| formula | symmetry | method | total magnetic moment per atom [μB/atom] |
|---|---|---|---|
| sodium disulfate | P-1 | r2SCAN meta-GGA | 0.00 |